First-principles data

HSE06 gives In₃AlN₄ in Cm a ⟨d⟩ from the In site to its 3 NNs of 2.195 angstrom.

PBEsol gives RbKTl₂In₄Te₄ in C2/m a ⟨d⟩ from the In site to its 3 NNs of 3.178 angstrom.

r2SCAN predicts that InHOSe in P2₁/m has a ⟨d⟩ from the In site to its 3 NNs of 2.308 angstrom.

r2SCAN gives In2B2N2SbAs in Cm a ⟨d⟩ from the In site to its 3 NNs of 2.201 angstrom.

r2SCAN predicts that CsInSe in C2/m has a ⟨d⟩ from the In site to its 3 NNs of 2.860 angstrom.